Computed values

CsAgSnCl6 (space group P312), (11-20) surface, 6.8 Å film; HSEsol; calculated band gap: 2.84 eV
ordered LiBr0.5I0.5 (space group Cm), (010) facet, 10.8 Å film; HLE16; electron affinity: 1.75 eV
VRu2Si (space group P4/mmm); optB88-vdW; largest spin moment on one atom: 0.773 μB
Ga2In2Sr3BaO10 (space group P1); GGA-PBEsol; volume: 14.8 Å³/atom
CuRh3Sc4 (space group P4/mmm), (110) facet, 9.0 Å film; r2SCAN+SOC (remark: doubtful: it includes the strain energy of another functional's geometry); surface energy: 1.62 J/m2
Al3Ni2CoZr3, slab model of the (10-10) surface, about 12 Å thick (on the ordered crystal's own axes), with Pd for the outermost Ni; HSE; work function: 3.67 eV
willemite (Zn2SiO4), Ga_{Zn} center (site 2 of 2), 1 in 12; GGA-PBEsol (remark: doubtful); substitution energy: 0.83 eV
Tc2RbCsF12 (space group R-3m); GGA-PBEsol; reflectance at 589 nm: 8.075 %; refractive index at 589 nm: 1.794; extinction coefficient at 589 nm: 0.001; refractive index at 193 nm: 1.516; extinction coefficient at 193 nm: 0.009
Ag2MgTeSe4 (space group Imma), (110) facet, 5.6 Å film; HSE (remark: doubtful: it includes the strain energy of another functional's geometry); surface energy: 0.09 J/m2
Ga3Sc4Ge (space group Pmm2); SOGGA11; density of states within about 0.4 eV of the Fermi level: 0.707 states/eV per atom
AlBaBO3F2 (space group P63/m), neutral Al_{Ba} center, 48-atom cell; HSE; mean outward shift of the defect site's first shell of neighbours: 0.004 Å; largest shift of a host atom: 0.694 Å
Al5Ti2Zr (space group I4/mmm); HISS; density of states within about 0.4 eV of the Fermi level: 0.340 states/eV per atom
Co5GaB2 (space group Immm); HSE (remark: doubtful: it relaxed to a cell whose proportions differ from the given one's by over 8%); energy of formation: -0.16 eV/atom
Ga7As6Sb (space group I-4m2), neutral Ga vacancy (site 4 of 4), 28-atom cell, from the pure elements; GGA-PBEsol; defect formation energy: 3.29 eV
NbW3Mo2 (space group P4/mmm), (110) surface, 8.9 Å film; r²SCAN; surface energy: 3.15 J/m2
A15 V3Au (space group Pm-3n), Li substituting for Au, 1 in 8; GGA-PBEsol; density of states within about 0.4 eV of the Fermi level: 1.329 states/eV per atom
Sn2GaNb5 (space group C2/c); r²SCAN; density of states within about 0.4 eV of the Fermi level: 0.585 states/eV per atom
Ag3LiCl4 (space group I-42m); HSE; lattice constant a: 5.914 Å; lattice constant c: 11.76 Å; density: 3.813 g/cm³; mean distance to the nearest neighbour: 2.472 Å; shortest distance between two atoms: 2.385 Å
CdNaRbO2, slab model of the (001) surface, about 7 Å thick (on the ordered crystal's own axes); GGA-PBEsol; ionization energy: 3.74 eV
ordered In0.25Al0.75P (space group Cm), (010) facet, 9.8 Å film; PBEsol+D3(BJ); ionization energy: 5.60 eV
Al3IrRu2Sc3 (space group P-62m), (10-10) facet, 5.9 Å film; HSE; work function: 3.75 eV
ZnSnS3 (space group R-3); GLLB-SC; calculated band gap: 2.52 eV
distorted perovskite HfSrS3, Pb_{Sr} center, 1 in 8; r²SCAN; lattice constant a: 7.084 Å; lattice constant b: 9.743 Å; lattice constant c: 6.742 Å; mean distance from the doped site to its 8 nearest neighbours: 3.129 Å; change in volume per atom: -0.107 %
Co2CuSrF8 (space group Cmmm), (010) facet, 10.8 Å film; r2SCAN+rVV10; largest spin moment on one atom: 2.755 μB